First-principles data

low-density amorphous InGaZnO4 (5.24 g/cm³), O atom (bonded to 1 In, 1 Ga and 1 Zn at 1.83 to 2.14 Å), quenched structure 3, no defects
functional: HSE06 on r²SCAN geometries
remark: such values missed their lab check; a learned potential made the glass
quadrupole coupling C_Q of ¹⁷O: 4.88 MHz